Task: estimate the DFT-r2SCAN result for ditin trioxide (No. 148).
Answer: mean screening shift of the O 1s core level 1.45 eV